Sn2Ge3Si3 in P1, neutral Ge-on-Sn antisite (next to 2 Ge, 1 Si and 1 Sn), 32-atom cell, from the pure elements
functional: PET-MAD-S 1.6 (machine-learned potential)
defect formation energy: -0.2 eV

Al7 Cu1 in C2/m, No. 12, neutral vacancy on the Al sublattice (V<sub>Al</sub>) (site 3 of 4), 24-site supercell, μ_Al at the Al-rich limit
functional: GGA-PBEsol
defect formation energy: 0.9 eV

Ce1 O6 Th2 in Immm, No. 71, neutral vacancy on the O sublattice (V<sub>O</sub>) (next to 2 Ce and 2 Th), 36-atom host supercell, chemical potentials taken from the elemental phases
functional: GGA-PBEsol
defect formation energy: 4.5 eV

Hf2 N2 O1 in I4/mmm, No. 139, neutral vacancy on the Hf sublattice (V<sub>Hf</sub>), 25-atom host supercell, chemical potentials taken from the elemental phases
functional: MACE-MPA-0 (machine-learned potential)
defect formation energy: 9.2 eV

ordered Sn<sub>0.5</sub>Ge<sub>0.5</sub> in P3m1, No. 156, neutral vacancy on the Sn sublattice (V<sub>Sn</sub>) (next to 4 Sn), 32-site supercell, μ_Sn at the Sn-rich limit
functional: GGA-PBE
defect formation energy: 1.1 eV

Hf4SiCN2 in C2/m, neutral C interstitial, 24-atom cell, from the pure elements
functional: PET-OMAD-S (machine-learned potential)
defect formation energy: 0.8 eV

Al2 Co1 Rh1 in P4/mmm, No. 123, neutral Rh-on-Co antisite defect (Rh<sub>Co</sub>), 32-atom host supercell, chemical potentials taken from the elemental phases
functional: GGA-PBEsol
defect formation energy: -0.8 eV

K2 S7 Sb4 in C2/c, No. 15, neutral Sb-on-K antisite defect (Sb<sub>K</sub>), 26-atom host supercell, chemical potentials taken from the elemental phases
functional: rev-vdW-DF2
remark: doubtful
defect formation energy: 3.0 eV

Au1 Cu1 Sn2 in R3, No. 146, neutral vacancy on the Cu sublattice (V<sub>Cu</sub>) (site 1 of 3), 24-atom host supercell, chemical potentials taken from the elemental phases
functional: GGA-PBE
defect formation energy: 0.2 eV

K4 P2 Zn1 in R-3m, No. 166, neutral vacancy on the Zn sublattice (V<sub>Zn</sub>), (0001) biaxial strain ε = +1%, 28-atom cell, relative to the pure elements
functional: GGA-PBEsol
defect formation energy: 1.8 eV

As2 In7 P5 in Cm, No. 8, neutral As-on-In antisite defect (As<sub>In</sub>) (site 4 of 4), 28-atom host supercell, chemical potentials taken from the elemental phases
functional: PET-MAD-S 1.6 (machine-learned potential)
defect formation energy: 2.2 eV

HfNbZr2O8 in Fmm2, neutral Nb-on-Zr antisite, 24-atom cell, from the pure elements
functional: GGA-PBE
remark: doubtful: it includes the strain energy of another functional's geometry
defect formation energy: 3.3 eV

C1 Hf1 N2 Zr2 in P-3m1, No. 164, neutral N-on-C antisite defect (N<sub>C</sub>), 24-atom host supercell, chemical potentials taken from the elemental phases
functional: PET-OMat-S (machine-learned potential)
defect formation energy: -1.6 eV

ordered MoSe<sub>1.5</sub>Te<sub>0.5</sub> in P3m1, No. 156, neutral Mo-on-Se antisite defect (Mo<sub>Se</sub>) (site 1 of 3), 24-atom host supercell, chemical potentials taken from the elemental phases
functional: r2SCAN+rVV10
remark: doubtful: it includes the strain energy of another functional's geometry
defect formation energy: 4.9 eV

Al5 Cu3 in Pmm2, No. 25, neutral vacancy on the Al sublattice (V<sub>Al</sub>) (site 2 of 4), 32-site supercell, μ_Cu at the Cu-rich limit
functional: GGA-PBE
defect formation energy: 0.2 eV

F1 H2 La1 in P6/mmm, No. 191, neutral vacancy on the La sublattice (V<sub>La</sub>), 32-atom host supercell, chemical potentials taken from the elemental phases
functional: GGA-PBEsol
defect formation energy: 10.9 eV

Co1 Li1 N2 Sr2 in P4<sub>2</sub>/mnm, No. 136, neutral vacancy on the Co sublattice (V<sub>Co</sub>), 24-atom host supercell, chemical potentials taken from the elemental phases
functional: MACE-MPA-0 (machine-learned potential)
defect formation energy: 1.4 eV

ordered Sn<sub>0.25</sub>Ge<sub>0.75</sub>O<sub>2</sub> in Cmmm, No. 65, neutral Sn-on-Ge antisite defect (Sn<sub>Ge</sub>) (site 1 of 2), 24-atom host supercell, chemical potentials taken from the elemental phases
functional: GGA-PBEsol
defect formation energy: 0.3 eV

ZrTiO4 in Pnc2, neutral Ti-on-Zr antisite, 24-atom cell, from the pure elements
functional: PET-OMat-S (machine-learned potential)
defect formation energy: 1.4 eV

Co1 Mn1 Ni6 in P4/mmm, No. 123, neutral vacancy on the Co sublattice (V<sub>Co</sub>), 32-atom host supercell, chemical potentials taken from the elemental phases
functional: r²SCAN
remark: doubtful: it includes the strain energy of another functional's geometry
defect formation energy: 1.3 eV

Hf2 Mo1 Pb2 Zr1 in C2/m, No. 12, neutral vacancy on the Zr sublattice (V<sub>Zr</sub>), 36-atom host supercell, chemical potentials taken from the elemental phases
functional: r²SCAN
defect formation energy: 2.5 eV

Al1 O3 Sc1 in R3c, No. 161, neutral vacancy on the O sublattice (V<sub>O</sub>), 40-atom host supercell, chemical potentials taken from the elemental phases
functional: r²SCAN
defect formation energy: 7.1 eV

NbW2MoSe8 in Pmm2, neutral O interstitial, 24-atom cell, from the pure elements
functional: GGA-PBE
remark: doubtful: it includes the strain energy of another functional's geometry
defect formation energy: 0.0 eV

1T-TiSe<sub>2</sub>, neutral vacancy on the Ti sublattice (V<sub>Ti</sub>), 27-site supercell, μ_Se at the Se-rich limit
functional: PBE+D3(BJ)
defect formation energy: 2.1 eV

Ta2WC3 in P21/m, neutral W vacancy, 24-atom cell, from the pure elements
functional: r2SCAN+SOC
remark: doubtful: it includes the strain energy of another functional's geometry
defect formation energy: 0.6 eV

C1 Hf4 N3 in Pm-3m, No. 221, neutral vacancy on the Hf sublattice (V<sub>Hf</sub>) (next to 6 N), 32-atom host supercell, chemical potentials taken from the elemental phases
functional: vdW-DF
remark: doubtful: it includes the strain energy of another functional's geometry
defect formation energy: 1.7 eV

C1 Ta1 in I4/mmm, No. 139, neutral vacancy on the Ta sublattice (V<sub>Ta</sub>), 32-atom supercell at -1.6% equibiaxial strain parallel to (001), C-rich growth conditions
functional: r²SCAN
remark: doubtful: it includes the strain energy of another functional's geometry
defect formation energy: 2.3 eV

Bi2 Ge1 Sb2 Te7 in P3m1, No. 156, neutral Ge-on-Bi antisite defect (Ge<sub>Bi</sub>) (site 1 of 2), 36-atom host supercell, chemical potentials taken from the elemental phases
functional: rVV10
defect formation energy: 0.6 eV

ordered In<sub>0.5</sub>Ga<sub>0.5</sub>As in P3m1, No. 156, neutral Ga-on-In antisite defect (Ga<sub>In</sub>), 36-atom host supercell, chemical potentials taken from the elemental phases
functional: r²SCAN
defect formation energy: -0.2 eV

CuCrS2 in R3m, neutral S interstitial, 28-atom cell, from the pure elements
functional: r2SCAN+rVV10
defect formation energy: 1.8 eV

GeSi2N4 in Pm, neutral N vacancy (site 6 of 8), 28-atom cell, from the pure elements
functional: PBE+D3(BJ)
remark: doubtful: it includes the strain energy of another functional's geometry
defect formation energy: 5.7 eV

Al1 As3 Ga2 in I-4m2, No. 119, neutral Cu interstitial (Cu<sub>i</sub>), (001) biaxial strain ε = +1%, 30-atom cell, relative to the pure elements
functional: PET-OMat-S (machine-learned potential)
defect formation energy: 1.4 eV